W(CO)6 adsorbed on bare In0.5Ga0.5As(110) (coverage 0.69 per nm², intact) was studied in r2SCAN+rVV10 (remark: the alloy is an ordered stand-in), where its shortest O-In bond length between adsorbate and surface equals 2.74 angstrom, its largest W-C bond length change upon adsorption equals -0.023 angstrom and its largest C-O bond length change upon adsorption equals 0.010 angstrom.

acetylacetone (enol) adsorbed on fluorinated bixbyite In2O3(111), with 10.1 F per nm² (intact molecule, surface coverage 0.56 nm^-2) was studied in r2SCAN+rVV10 (remark: one of several forms of this termination), where its shortest O-In bond length between adsorbate and surface equals 2.26 angstrom, its largest C-O bond length change upon adsorption equals 0.029 angstrom, its maximum adsorption-induced C–C bond length change equals -0.018 angstrom and its largest C-H bond length change upon adsorption equals 0.017 angstrom.